At the HSE06 at r2SCAN's lattice level, a nitrogen–zinc defect pair (N_O–Zn_In) in bixbyite indium(III) oxide (charge +1, C1 symmetry, local vibrational mode: the only one, mainly a stretch of O-N) (remark: its lab check passed, but had no case like this) shows a harmonic vibrational frequency of 1099 cm^-1.
At the r2SCAN+rVV10 level, the reaction 1/2 S2(g) → S(surface) on clean Ni(100) surface after uptake of 1.0 S atoms/nm² (0.96 nm² cell) (remark: this method missed its lab check) shows a coverage-averaged reaction energy, 0 → this coverage of -3.76 eV.
According to CCSD(T)//PBE0-D3(BJ), the gas-phase reaction AsH2(OMe) → AsH + MeOH (remark: not checked against measurements; the products need a change of spin) has a one-step activation enthalpy at 298 K of 209.0 kJ/mol.
At the r2SCAN+rVV10 level, the reaction PH3(g) + H* → PH2* + H2(g) (exchange with a surface group; the two bonds swap partners) at a surface Si atom on hydrogen-covered silicon (001)-2×1 surface with its in-plane lattice parameter changed by −3.0% (2.22 nm² cell) (remark: not checked against measurements) shows an activation barrier from the adsorbed state of 2.08 eV, a transition state energy with respect to the isolated reactants of 1.92 eV, a reverse barrier height with respect to the products in their adsorbed state of 2.21 eV and a maximum uphill energy along the full pathway through desorption, from any state to any later one of 2.08 eV.
At the binary-encounter-Bethe (BEB) theory on Hartree-Fock orbitals with an ωB97M-V threshold level, gaseous InCl(NH2) (name: amidochloroindium) (remark: not checked against measurements) shows a 10 eV total electron ionisation (EI) cross-section of 0.176 Å², a 12 eV total electron ionisation (EI) cross-section of 0.529 Å², a 15 eV total electron ionisation (EI) cross-section of 1.87 Å², a 20 eV total electron ionisation (EI) cross-section of 4.07 Å², a 30 eV total electron ionisation (EI) cross-section of 6.82 Å² and a 50 eV total electron ionisation (EI) cross-section of 9.21 Å².
According to ωB97M-V/C-PCM//B3LYP-D4, the oxidation of the Si–Ge linkage in the SiGe model compound SiH3–GeH3 with AcOOH in H2O (3 further explicit waters, etchant at 1 mol/L, one-step oxidation) (remark: this method missed its lab check) has a reactant-complex free energy at 25 °C, referenced to the free reactants of 36.6 kJ/mol, a Gibbs energy of the transition state relative to the separated reactants (Si-O forms, Ge-O forms, Si-Ge breaks, O-O breaks and H transfer, 25 °C) of 129.5 kJ/mol and a ΔG_PC relative to isolated reactants (T = 25 °C) of -400.9 kJ/mol.
According to GGA-PBEsol, interstitial O at the asymmetric 35.4° grain boundary (1 -4 1)/(-11 -4 5) (Σ27) in fcc Cu (site ranked 3 of 91 from the most stable by a learned potential, 1.23 solute atoms per nm²) (remark: not checked against measurements) has a segregation energy vs. lowest-energy bulk site in Cu (E_seg < 0: bound) of -1.40 eV.
According to r²SCAN, an O atom (bonded to 3 In and 1 Ga at 2.06 to 2.35 Å) in amorphous InGaZnO4 quenched at 3 K/ps (defect-free, quenched sample 7) (remark: such values missed their lab check; a learned potential made the glass) has a NQCC C_Q for ¹⁷O of 2.90 MHz and a η (EFG) of 0.78.